Computed values

A substitutional hafnium impurity at the scandium site (5-fold site) in Sc₂Zn₂O₅ [R3m] (substituted fraction x = 1/8) was studied in DFT-r2SCAN, where its substitution energy equals 1.66 eV.

A substitutional platinum impurity at the silver site (next to 12 Ag) in Ag₃Cu₂ [R3̄m] (substituted fraction x = 1/21) was studied in r2SCAN+rVV10+SOC (remark: doubtful: it includes the strain energy of another functional's geometry), where its substitution energy equals -0.15 eV.